At the DFT (r2SCAN) level, monoclinic Ta3Hf5N12 (Pm) shows a cell volume per atom of 11.3 A^3/atom.

According to DFT (r2SCAN), Sr4GeSi3O8(OH)8 (P1) has a cell volume per atom of 11.0 A^3/atom.

At the DFT (r2SCAN) level, monoclinic WTa2S6 (C2/m) shows a cell volume per atom of 20.0 A^3/atom.

At the r2SCAN+D4 level, Bi2Po3 (C2/m) shows a cell volume per atom of 37.6 A^3/atom.

According to r2SCAN+D4, Sb3Te4 (R-3m) has a cell volume per atom of 32.2 A^3/atom.

According to r2SCAN+rVV10, PbMgI4 (P2/m) has a cell volume per atom of 38.5 A^3/atom.

According to r2SCAN+rVV10, hexagonal Nd3CsTe4 (P6_3/mmc) has a cell volume per atom of 36.0 A^3/atom.

According to r2SCAN+U, rhombohedral Cu31TlO48 (R3) has a cell volume per atom of 9.6 A^3/atom.

According to DFT (r2SCAN), orthorhombic TaO5As (Pca2_1) has a cell volume per atom of 15.1 A^3/atom.

According to r2SCAN+D4, rhombohedral Bi2Hg3Sb2 (R-3m) has a cell volume per atom of 30.1 A^3/atom.

At the HSEsol level, Rb8WMo8Sb6TeO48 (P1) shows a cell volume per atom of 15.1 A^3/atom.

According to DFT (r2SCAN), rhombohedral VCsF6 (R-3) has a cell volume per atom of 17.0 A^3/atom.